Calculated properties

crystal & theory & work of separation [J/m²] & shortest distance across [Å] & interface dipole [eV] \\
\hline
strontium bismuth tantalate (100)/BaMg2As2 (0001) & r2SCAN+rVV10 & 1.40 & 1.96 & 1.14 \\